F$_8$InPd$_2$ in C2/m
functional: r2SCAN meta-GGA
N(E) within ~0.4 eV of E$_F$: 0.221 states/eV per atom

HfN$_6$Zr$_5$ in P$\bar{6}$m2, Mo at the Zr position (site 1 of 3), sublattice concentration 1/20
functional: SG4
N(E) within ~0.4 eV of E$_F$: 0.278 states/eV per atom

Zr3Se2 in I4/mmm, C substituting for Se, 6.25% C
functional: r2SCAN meta-GGA
N(E) within ~0.4 eV of E$_F$: 0.480 states/eV per atom

LaMnOTe$_2$ in C2/m
functional: r2SCAN meta-GGA
remark: not the ground state
N(E) within ~0.4 eV of E$_F$: 0.207 states/eV per atom
maximum site-projected spin moment: 4.161 Bohr magnetons

In2PSb in P-1, Te substituting for P (6-fold site), 1 in 9
functional: AM05
N(E) within ~0.4 eV of E$_F$: 0.342 states/eV per atom

GeMgPdPt in F$\bar{4}$3m, neutral Pt-site vacancy, 32 atoms per supercell
functional: r2SCAN meta-GGA
N(E) within ~0.4 eV of E$_F$: 0.418 states/eV per atom

Au$_{14}$GeMn in Amm2, neutral Au-site vacancy (site 4 of 7), 32 atoms per supercell
functional: HSE06 hybrid DFT
N(E) within ~0.4 eV of E$_F$: 0.289 states/eV per atom
near-E$_F$ spin polarization: -4.93 %
maximum site-projected spin moment: 4.519 Bohr magnetons

ordered Hf$_{0.5}$Zr$_{0.5}$Zn$_2$ in F$\bar{4}$3m, neutral Zn on the Zr site, 24 atoms per supercell
functional: r2SCAN meta-GGA
N(E) within ~0.4 eV of E$_F$: 0.705 states/eV per atom

CuPdTa$_{10}$ in P$\bar{1}$
functional: HSE12s
N(E) within ~0.4 eV of E$_F$: 0.641 states/eV per atom
ΔH$_{mix}$ relative to Ta$_5$Cu (C2/m) and Ta$_5$Pd (C2/m): 0.421 meV atom⁻¹

Rh$_4$RuV$_3$ in Amm2, neutral vanadium-site vacancy (site 1 of 3), 32 atoms per supercell
functional: HSE06 hybrid DFT
N(E) within ~0.4 eV of E$_F$: 0.510 states/eV per atom
near-E$_F$ spin polarization: 18.04 %
net spin magnetisation per cell: 12.26 Bohr magnetons
maximum site-projected spin moment: 1.937 Bohr magnetons

ordered Mg$_{0.5}$Zn$_{0.5}$Sc in P4/mmm, neutral interstitial O atom, 32 atoms per supercell
functional: DFT (PBEsol)
N(E) within ~0.4 eV of E$_F$: 0.869 states/eV per atom

Ta3Nb3Pt2 in R32, neutral Nb vacancy, 32-atom cell
functional: DFT (PBEsol)
N(E) within ~0.4 eV of E$_F$: 0.911 states/eV per atom

Y5Rh2Pt in Fmmm, neutral Pt-on-Rh antisite, 32-atom cell
functional: r2SCAN meta-GGA
N(E) within ~0.4 eV of E$_F$: 0.784 states/eV per atom

Si$_{17}$V$_9$Zn in C2
functional: DFT (PBEsol)
N(E) within ~0.4 eV of E$_F$: 0.461 states/eV per atom

RuRh3Al4 in Pmmm, neutral Al vacancy (next to 6 Al, 6 Rh and 2 Ru), 32-atom cell
functional: HISS
N(E) within ~0.4 eV of E$_F$: 0.204 states/eV per atom

Ir$_3$La$_2$MnP$_4$ in P$\bar{4}$m2, Mo at the Mn position, sublattice concentration 1/4
functional: r2SCAN meta-GGA
N(E) within ~0.4 eV of E$_F$: 0.406 states/eV per atom
near-E$_F$ spin polarization: 2.61 %
net spin magnetisation per cell: 11.31 Bohr magnetons
maximum site-projected spin moment: 3.773 Bohr magnetons

Al$_3$Nb$_{12}$Sn in Pmmm, neutral Nb-site vacancy (site 3 of 5), 32 atoms per supercell
functional: HSE06 hybrid DFT
N(E) within ~0.4 eV of E$_F$: 0.864 states/eV per atom

CuIr$_2$Ni in Pmm2
functional: r2SCAN meta-GGA
N(E) within ~0.4 eV of E$_F$: 1.093 states/eV per atom
ΔH$_{mix}$ relative to IrNi (Pmmn) and IrCu (Pmmn): 10.84 meV atom⁻¹

TiWRu3Co3 in P-4m2, neutral Ru-on-Ti antisite, 32-atom cell
functional: HSE06 hybrid DFT
N(E) within ~0.4 eV of E$_F$: 0.600 states/eV per atom

Au$_{15}$Pt in P$\bar{6}$m2
functional: r2SCAN meta-GGA
N(E) within ~0.4 eV of E$_F$: 0.298 states/eV per atom

ordered Hf$_{0.125}$Zr$_{0.875}$N in C2/m
functional: MGGAC
N(E) within ~0.4 eV of E$_F$: 0.326 states/eV per atom

NbS$_6$Sn$_2$, free-standing 2D crystal
functional: DFT (PBEsol)
N(E) within ~0.4 eV of E$_F$: 0.234 states/eV per atom

In$_3$Pd$_2$ in P$\bar{3}$m1, Mn at the Pd position, sublattice concentration 1/12
functional: r2SCAN meta-GGA
remark: doubtful
N(E) within ~0.4 eV of E$_F$: 0.312 states/eV per atom
near-E$_F$ spin polarization: -4.29 %

BaBi$_4$Br$_2$O$_6$ in I4/mmm
functional: HISS
remark: doubtful
N(E) within ~0.4 eV of E$_F$: 0.040 states/eV per atom

Cu3SbTe4 in Pmn21, Mo substituting for Sb, 1 in 4
functional: HSE06 hybrid DFT
N(E) within ~0.4 eV of E$_F$: 0.246 states/eV per atom

RhSi$_3$Y$_3$ in P$\bar{1}$
functional: HSE06 hybrid DFT
N(E) within ~0.4 eV of E$_F$: 0.433 states/eV per atom

face-centered tetragonal In, substitutional Ga atom, sublattice concentration 1/32
functional: r2SCAN meta-GGA
N(E) within ~0.4 eV of E$_F$: 0.396 states/eV per atom

Al$_2$Cu$_2$Pt$_3$ in R3m
functional: r2SCAN+SOC
N(E) within ~0.4 eV of E$_F$: 0.431 states/eV per atom

Cu$_3$PS$_4$ in P$\bar{4}$3m
functional: r2SCAN meta-GGA
N(E) within ~0.4 eV of E$_F$: 0.181 states/eV per atom

C$_7$Hf$_3$Ti$_4$ in R$\bar{3}$m, Ta at the Hf position (site 2 of 2), dopant: Ta, 16.7%
functional: r2SCAN meta-GGA
N(E) within ~0.4 eV of E$_F$: 0.165 states/eV per atom

CGe$_3$Sn$_2$ in Cm, neutral Ge-site vacancy (next to 1 C), 30 atoms per supercell
functional: AM05
remark: doubtful: the average over energy may be far from the value at the Fermi level itself, and can even change the other way
N(E) within ~0.4 eV of E$_F$: 0.237 states/eV per atom

Co$_3$Ti in P6$_3$/mmc
functional: DFT (PBEsol)
N(E) within ~0.4 eV of E$_F$: 1.224 states/eV per atom
near-E$_F$ spin polarization: -51.31 %
maximum site-projected spin moment: 1.085 Bohr magnetons